1. AgPt<sub>2</sub>Y<sub>5</sub> (Fmmm, #69), Pt-site Al, 1 in every 8 substituted: HSE06 hybrid DFT DOS within ~0.4 eV of E<sub>F</sub> 0.840 states/eV per atom
2. CrMoPt<sub>6</sub> (P-6m2, #187): LDA (VWN) (remark: doubtful: it includes the strain energy of another functional's geometry) E<sub>mix</sub> (ref. MoPt<sub>3</sub> and CrPt<sub>3</sub>, both P63/mmc) -9.222 meV atom⁻¹
3. Fe<sub>7</sub>Mn(1 0 0) slab (Cmmm, #65), thickness t = 4.2 Å: DFT (PBEsol) (remark: doubtful) total magnetic moment per atom 2.54 Bohr magnetons per atom
4. Hf4NO (P-1), neutral Hf vacancy (next to 1 N and 2 O), 36-atom cell, from the pure elements: DFT (PBEsol) formation energy 3.37 eV
5. FGaS, two-dimensional structure: DFT (PBEsol) calculated maximum gap around the Fermi energy 3.409 eV, calculated energy of the lowest unoccupied state relative to the highest occupied state 3.409 eV
6. AgFeY<sub>3</sub>, thin film exposing the (010) face, roughly 8 angstroms thick, using the ordered phase's crystallographic axes, outermost silver atoms replaced by zinc: PBEsol+DMFT calculated bandgap 0.00 eV
7. FePt<sub>2</sub> (P6<sub>3</sub>/mmc, #194): HSE06 hybrid DFT calculated bandgap 0.00 eV
8. Al<sub>6</sub>CuNi<sub>2</sub>Pt<sub>3</sub> (Cmmm, #65), neutral Al antisite on the Ni site, 24-atom host supercell: DFT (PBEsol) DOS within ~0.4 eV of E<sub>F</sub> 0.288 states/eV per atom